Calculated properties

An In atom (with a share of the trapped electrons; neighbours O at 2.07, 2.21, 2.29 and 2.32 Å; nearest metal Zn at 2.80 Å; 1.55 Å from the defect) at an O vacancy (charge 0; the missing O was bonded to 2 In and 2 Zn; nearest metals In at 1.6 Å, In at 1.9 Å, Zn at 2.4 Å, Zn at 3.1 Å and Ga at 3.6 Å) in a-InGaZnO4 (low density, 5.53 g/cc) was studied in LAK on r2SCAN geometries (remark: such values missed their lab check, which had only other elements; a learned potential made the glass), where its ¹¹⁵In NQCC (C_Q) equals -290 MHz and its quadrupolar asymmetry parameter η_Q equals 0.41.